Calculated properties

BaSrNi4Si2 in P-6m2
functional: DFT (r2SCAN)
mean Bader charge on barium atoms: 1.16 e
mean Bader charge on strontium atoms: 1.35 e
mean Bader charge on nickel atoms: -0.53 e
mean Bader charge on silicon atoms: -0.19 e

PdP2 in C2/c
functional: hybrid DFT (HSE06)
computed E_g: 1.00 eV
observed: band gap 0.65 eV

Na3Ba2UO6 in C2/m, monoclinic
functional: r2SCAN+U shifted to the HSE06 gap
static refractive index n(0): 1.83
ε_∞: 3.36
index of refraction n for 589 nm light: 1.87
optical birefringence (λ → ∞): 0.084
optical anisotropy Δn (589 nm): 0.092
V_d: 32

C2H2BrN3Zn in P21/c, monoclinic
functional: r2SCAN+rVV10
electron effective mass along an axis tilted 19 degrees from [101]: 2.5 m₀
effective mass of electrons along the crystallographic b axis: 3.8 m₀
electron effective mass along an axis tilted 8 degrees from [10−1]: 8.2 m₀